Computed values

Calculations on a neutral Mn-on-Te antisite (Mn_Te) in MnCu3Te4 (P-43m) (32-atom cell, from the pure elements) with DFT (PBEsol) yield a defect formation energy of 2.60 eV.

With hybrid DFT (HSE06), we obtain for a neutral B interstitial in Sr5Al5Sn (P-6m2) (44-atom cell, from the pure elements) (remark: doubtful: it includes the strain energy of another functional's geometry) a defect formation energy of 1.90 eV.